Simulation summary

[r2SCAN-D4//ωB97X-D3(BJ)] the gas-phase dissociative electron attachment e⁻ + InCl2(OEt) → InCl2⁻ + OEt (remark: not checked against measurements; a structure keeps a stray imaginary mode): thermochemical threshold energy at 0 K = -0.54 eV
[DFT-HSE06] anatase TiO2 in I41/amd, Ag on Ti's site, with the pure elements as reservoirs (remark: a hybrid suits this metal reservoir poorly; not checked against measurements): formation energy with Fermi level in mid gap = 12.40 eV, most stable charge with Fermi level in mid gap = -2 e, formation energy with Fermi level at valence band top (charge +3) = 10.03 eV, formation energy with Fermi level at valence band top (charge +2) = 10.03 eV, formation energy with Fermi level at valence band top (charge -1) = 14.26 eV, formation energy with Fermi level at valence band top (charge -2) = 16.09 eV
[B2GP-PLYP-D3(BJ)//ωB97X-D3(BJ)] the gas-phase dissociative ionization e⁻ + Nb(NtBu)Br3 → NbBr3⁺ + NtBu + 2 e⁻ (remark: not checked against measurements): thermochemical threshold energy at 0 K = 13.78 eV
[DFT-r2SCAN] amorphous In2O3 with an O vacancy (remark: a learned potential made the glass; not checked against measurements; the RPA puts such levels lower in energy; leaves out sites that trap nothing; some of its traps are shallow in r2SCAN, and may ionise in a larger cell): standard deviation over sites of the transition level (+2/0) = 0.31 eV, standard deviation over sites of the transition level (+2/0, after any downhill hop at each charge) = 0.22 eV, standard deviation over sites of the transition level (+2/0, with both charges kept at one site) = 0.30 eV
[HSE06 on r2SCAN geometries] amorphous InGaZnO4 with a low mass density of 5.53 g cm⁻³, O atom (bonded to 1 In, 1 Ga and 1 Zn; to 2 In, 1 Ga and 1 Zn without the defect; 3.93 Å from the defect) at interstitial H (charge +1; as a hydroxyl; nearest metals Zn at 2.4 Å, Zn at 2.5 Å, Zn at 2.7 Å, In at 3.1 Å and Ga at 3.4 Å) (remark: such values missed their lab check; a learned potential made the glass; includes a lasting rearrangement of the glass): quadrupole coupling C_Q of ¹⁷O = -4.44 MHz
[PBEsol ΔSCF on r2SCAN+rVV10 geometries] pristine α-Al2O3(0001), O atom (bonded to H and C, and to Al of the surface; donating an H bond to O) of intact adsorbed acetylacetone (enol), at a coverage of 0.73/nm² (remark: not checked against measurements; at best metastable, as a reacted form is lower): core-level O 1s binding-energy shift (relative to O bonded to H and C in gaseous Hacac) = 1.44 eV
[rev-vdW-DF2] H-covered 3C-SiC(001)-2×1, band of the bend of SiH bonded to two C and Si (the lower in wavenumber of 2 such; one mode per cell) at the reacting site after the step CH3(g) + H* → CH4(g) (at a surface Si atom), lateral cell size 1.5 nm² (remark: not checked against measurements; the product may have lower forms; less sure, as it couples to atoms that were held): infrared intensity (per cell, field normal to the surface) = 0.3 km/mol
[DFT-r2SCAN] single Al adatom on the Al-terminated (001) surface of D0_22-Al3Ti, most stable bulk-truncated termination (remark: this method missed its lab check on pure metals' adatoms; uses lower magnetic states in which it wasn't relaxed): migration barrier = 0.76 eV, activation energy of diffusion, formation plus migration (stoichiometric crystal at 300 °C) = 1.23 eV
[r2SCAN-D4//ωB97X-D3(BJ)] gas-phase DEA channel SiCl2(OH)2 + e⁻ → SiCl2(OH)⁻ + OH (remark: not checked against measurements): thermochemical threshold energy at 0 K = 3.08 eV
[DFT-r2SCAN] interstitial hydrogen in amorphous indium gallium zinc oxide (In:Ga:Zn = 3:1:1), mean for O sites in In1Zn3 coordination (remark: a learned potential made the glass; not checked against measurements): energy relative to the average O site (charge +1) = -0.13 eV
[optB88-vdW//rev-vdW-DF2] CHCHCHC* → CCHCHC* + H* on the Si-terminated C54-TiSi2(111) surface (remark: not checked against measurements; the surface itself rearranges): reaction energy (each species adsorbed separately) = 0.35 eV
[PBEsol ΔSCF on r2SCAN+rVV10 geometries] β-Si3N4(0001) with 6.0 Si-H and 6.0 NH per nm², surface Si atom (bonded to 3 N, and to O of the adsorbate; 0.1 Å below the adsorbate-free surface's top heavy atom) beside reacted atomic O (turned into OH (with H from the slab, on Si)), at a coverage of 0.67/nm² (remark: its lab check passed, but had no case like this; other products may be lower): core-level Si 2p3/2 binding energy (from the vacuum level of the adsorbate-free surface, calibrated to one measured line) = 105.71 eV, core-level Si 2p3/2 binding-energy shift (relative to the substrate's own line) = 0.21 eV